Formula	Case	Method	Remark	Hf 4f7/2 chemical shift referenced to the substrate's own Hf 4f7/2 line [eV]	Initial-state Hf 4f7/2 chemical shift referenced to the substrate signal [eV]	Final-state (screening) contribution to the Hf 4f7/2 binding energy shift from the substrate line [eV]
bare, unpassivated (001) surface of the monoclinic polymorph of HfO$_{2}$	surface Hf atom (bonded to 6 O; 0.8 Å below the adsorbate-free surface's top heavy atom) beside intact adsorbed AlMe2Cl, surface concentration Γ = 0.95 nm⁻²	r2SCAN ΔSCF on r2SCAN+rVV10 geometries	its lab check passed, but had no case like this; the surface is metastable, as it has a lower form; a bond of the surface opens; less sure for a transition metal in a compound	0.00	-0.14	0.14